With r²SCAN, we obtain for Ag$_{3}$(HSeO$_{4}$)(SeO$_{4}$) (space group P1, No. 1) a bulk modulus K of 30 GPa.
Calculations on CoMnFeCrN4 (space group I-4) with r²SCAN yield an average volume per atom of 10.6 Å^3/atom.
With r²SCAN, we obtain for SrHfPtAu$_{2}$ (space group P3m1, No. 156) an average volume per atom of 22.6 Å^3/atom.
With r²SCAN, we obtain for Ta$_{2}$Ru$_{3}$ (space group C2/m, No. 12) a bulk modulus K of 280 GPa.
With r²SCAN+rVV10, we obtain for SbSe$_{3}$ (space group C2, No. 5) a formation energy of -0.16 eV/atom.
With r²SCAN, we obtain for Cu$_{2}$SiO$_{3}$ (space group P1, No. 1) an average volume per atom of 12.6 Å^3/atom.
Calculations on Sr$_{2}$YMnO$_{5}$ (space group P4/nmm, No. 129) with r²SCAN+U yield a formation energy of -3.04 eV/atom.
With r²SCAN, we obtain for TiNbVSn (space group Pmmm) an average volume per atom of 17.6 Å^3/atom.
With diffusion Monte Carlo on cohesion (with LDA's fixed nodes, against r²SCAN+rVV10), we obtain for B6As (space group R-3m) a change in cohesive energy on going from DFT to diffusion QMC of -0.23 eV/atom.
With r²SCAN+rVV10, we obtain for IrPtSnSiSb (space group P-3m1) a calculated bandgap energy of 0.00 eV.
When CuTe (Pmmn) is measured, the cohesive energy is 578 kJ/mol (heats of formation). When CuTe (orthorhombic, Pmmn) is measured, the density is 7.09 g/cm³ (298 K). Calculations on CuTe (space group P-3m1, No. 164) (without spin polarization) with r²SCAN+rVV10 yield a density ρ of 6.76 g cm⁻³, an E$_{coh}$ of 3.38 eV/atom and a DOS at the Fermi level of 0.525 per eV per atom.
Calculations on Ca3IrO5 (space group C2/c) with r²SCAN yield a formation energy of -2.40 eV/atom.